PBE gives Sn<sub>2</sub>CGe [R3m] an electronic DOS in a window of about ±0.4 eV centered on the Fermi energy of 0.208 states/eV per atom.
HSE06@PBE gives ordered Sn<sub>0.5</sub>Ge<sub>0.5</sub>BrI [P2/m] a computed minimum direct energy gap of 2.350 eV.